First-principles data

We ran HISS on the (0 0 1) surface plane of Co$_4$Ni$_5$ in I4/mmm (slab thickness = 5.2 Å) (remark: doubtful: the run may have ended in a false, metastable or unconverged electronic or spin state) and found that its net magnetic moment is 1.38 μB per atom. When ZrTiSnS$_6$ in P1 is calculated with rev-vdW-DF2, the volume is 21.9 Å³ per atom. We ran mBEEF on Sr$_2$GeNAs in P2$_1$/m and found that its mean electron effective mass is 0.25 electron masses. When Y$_5$Ag in P4/mmm is calculated with MACE-MPA-0 (machine-learned potential), the shear modulus (Hill average) is 21.80 GPa, the Young's modulus (Hill average) is 56.07 GPa, the elastic constant C11 is 77.20 GPa, the elastic constant C12 is 20.15 GPa, the elastic constant C13 is 35.29 GPa and the elastic constant C33 is 57.19 GPa.